Simulation summary

* CaSnAs₂O₈ (001) in C2/m, outermost layer a half layer of Ca, subsurface O, from the bulk band edges: r²SCAN ionization potential 5.66 eV
* BeCdSn2P4 in I-4, (001) surface, ending in half a plane of P over CdSn, from the bulk band edges: r²SCAN ionization potential 5.38 eV